## Gd2ReO5 in I4/m
r²SCAN results
bulk modulus B: 161 GPa